HSE06 on r²SCAN geometries gives an O atom (of a hydroxyl; neighbours Ga at 1.99 Å (which has 5 O), Ga at 2.04 Å (5 O), Ga at 2.04 Å (5 O); H at 1.011 Å; 1.01 Å from the defect) at interstitial H (charge -1; as a hydroxyl; nearest metals Ga at 2.4 Å, Ga at 2.5 Å, Ga at 2.6 Å, Ga at 2.6 Å and Ga at 2.9 Å) in amorphous Ga2O3 (a-Ga2O3) (remark: such values missed their lab check; a learned potential made the glass; metals trap two of the electrons; includes a lasting rearrangement of the glass) a quadrupole coupling C_Q of ¹⁷O of -3.87 MHz and a field-gradient asymmetry η of 0.63.

r²SCAN+rVV10 gives the reaction Al(CH3)3(g) + H* → Al(CH3)2* + CH4(g) (exchange with a surface group; the molecule's C atom bonds to the surface group's H atom, and the rest of the molecule stays on the surface) at a surface In atom on H-covered (0001) surface of InN (θ_H = 0.75 ML, cell area 1.30 nm²) (remark: not checked against measurements; a carrier lies partly on the slab's underside; the product isn't quite the equation's) a reaction energy (from the separated reactants to the adsorbed products, before desorption) of -1.78 eV.

r²SCAN+rVV10//rev-vdW-DF2 gives gaseous In2(C4H7O3)2(Me)4 in the saturated vapor over solid In2(C4H7O3)2(Me)4 (C4H7O3 has SMILES COC(=O)C(C)[O-]) (molecular crystal, space group P21) (remark: the same calculation in rev-vdW-DF2 missed its lab check on differences between like compounds; melting and decomposition are ignored) a mole fraction (at the temperature where the vapor pressure is 1 Torr) of 1.

B2GP-PLYP-D3(BJ)//ωB97X-D3(BJ) predicts that the removal of one chlorine atom from an isolated Nb(CF3)Cl4 molecule to leave Nb(CF3)Cl3 (remark: not checked against measurements) has a bond dissociation energy at 0 K of 3.23 eV.

B3LYP-D4/C-PCM predicts that the first transition state in the aqueous cleavage of the Si-C bond of Si(OH)2-CH2 in the ring Si(OH)2CH2(SiH2CH2) (a cluster model of SiC or SiCO) by HF2⁻ (3 further explicit waters, etchant at 1 mol/L, associative path; at this point: Si-F forms) has a Si-C distance (bond to the leaving group) of 1.890 Å, a magnitude of the imaginary frequency of 145 cm-1, a Si-F distance (forming bond) of 2.231 Å and an angle between the forming bond and the bond to the leaving group of 86 degrees.

rev-vdW-DF2 predicts that additional N atom adsorbed on the Si-terminated (112) surface of tetragonal WSi2 carrying 12.1 preadsorbed N per nm² (surface cell area 1.24 nm²) (remark: the surface itself rearranges; the layer rearranges into a higher form than its reference, and a lower one may exist; the layer has a lower arrangement that the search missed; may include a further rebuilding of the surface) has a net Bader charge on the adsorbate of -2.00 e, a work function change on adsorption of -0.18 eV and a highest harmonic wavenumber of the adsorbate of 875 cm-1.

harmonic transition-state theory on rev-vdW-DF2 predicts that the reaction CoCp2* → Co(Cp)* + (Cp)* on Co/Si-terminated CoSi(100) precovered with 5.1 CH3 per nm² (surface cell area 1.56 nm²) (remark: this method missed its lab check on clean surfaces' barriers; a lower path may have been missed; DFT didn't follow the whole path; may be too fast, as any rise to the separated fragments isn't counted) has a log10 of the forward rate constant in s⁻¹ (200 °C) of -7.3, a log10 of the forward rate constant in s⁻¹ (300 °C) of -3.7, a log10 of the forward rate constant in s⁻¹ (400 °C) of -1.1 and a log10 of the reaction probability per collision from the gas (300 °C, if the layer doesn't block it) of -15.6.

LC-ωPBE-D3(BJ)/SMD//B3LYP-D4 predicts that the combined attack of H3PO4(aq) and H3O⁺(aq) that cleaves the Si–N bond in silicon nitride modeled as the cluster Si(NH2)(OH)2-N(SiH3)2 (microsolvated by 3 additional H2O, c(preassociated etchant) = 1 mol/L, associative path) (remark: this method missed its lab check; the change with temperature is unreliable; probably overstates the barrier, as another protonated group would leave first; ωB97M-V's Si-N barriers are far below those from measured etch rates) has a log10 of the Eyring rate per bond in s⁻¹ (80 °C, 1 mol/L of preassociated etchant) of 6.2 and a log10 of the Eyring rate per bond in s⁻¹ (160 °C, 1 mol/L of preassociated etchant) of 7.1.

transition-state theory on ωB97M-V//r²SCAN+rVV10 gives the reaction N-H* + HfI4 → N-HfI3* + HI (first ligand exchange) on β-Si3N4(0001) with 6.0 NH2 and 6.0 NH per nm² (1.50 nm² cell) (remark: r2SCAN+rVV10 missed its lab check on barriers; a lower path may exist; the products lie above the transition state) a log10 of the rate constant of crossing the barrier in s⁻¹ (from the adsorbed state, 100 °C) of 5.0, a log10 of the rate constant of crossing the barrier in s⁻¹ (from the adsorbed state, 200 °C) of 6.5, a log10 of the rate constant of crossing the barrier in s⁻¹ (from the adsorbed state, 300 °C) of 7.5 and a log10 of the rate constant of crossing the barrier in s⁻¹ (from the adsorbed state, 400 °C) of 8.2.

TASK predicts that a V_As+2H defect near the interface of Al2O3 on GaAs(001) with an As-terminated surface (0.7 Å below the upper Al2O3/As-terminated GaAs(001) interface (interface 1), in the GaAs) (remark: one site in one model; shallow levels aren't counted) has a stable charge with the Fermi level at the VBM of GaAs of 1 e and a stable charge with the Fermi level at the CBM of GaAs of -1 e.

TASK on r²SCAN geometries predicts that crystalline silicon (Fd-3m) with 3.9×10²⁰ cm⁻³ of sulfur impurities occupying 0.781% of the lattice sites (periodic neutral impurities, r2SCAN lattice of the undoped host, spin-orbit coupling neglected) (remark: not checked against measurements; its carriers are neither clearly free nor bound; the conduction band edge is ill-defined) has a shift on doping of the lowest level into which the conduction band edge splits of -0.224 eV, a spectral weight of the lowest level into which the conduction band edge splits of 45 %, a shift on doping of the second-lowest level into which the conduction band edge splits of 0.027 eV, a spectral weight of the second-lowest level into which the conduction band edge splits of 26 %, a shift on doping of the third-lowest level into which the conduction band edge splits of 0.208 eV and a spectral weight of the third-lowest level into which the conduction band edge splits of 27 %.

HISS gives zinc on the zirconium site (Zn_Zr) in monoclinic ZrO2 (spin magnetic moments of 2 and 1 μB in charge states +2 and +1, respectively) (remark: the same atoms are lower as another defect; one charge is never the lowest (negative U); such values missed their lab check) an emission width at 0 K (electron capture at charge +2) of 0.52 eV.